First-principles data

Formula; Space group; System; Method; Remark; Result
lead hafnium sulfide (PbHfS3); No. 161; -0.8% biaxial strain in the (0001) plane; vdW-DF3-opt2; -; calculated band gap 1.12 eV
lead bismuth oxide (Pb5Bi2O2); No. 123; -; SevenNet-0 (machine-learned potential); "doubtful: it relaxed to a cell whose proportions differ from the given one's by over 8%; without LO-TO splitting"; top optical phonon 269 cm⁻¹
niobium(V) fluoride; No. 85; at 3 GPa; DD-r²SCANH; -; calculated band gap 9.70 eV
Hf3V2In3 intermetallic; No. 71; -; PBEsol; -; bulk modulus 123 GPa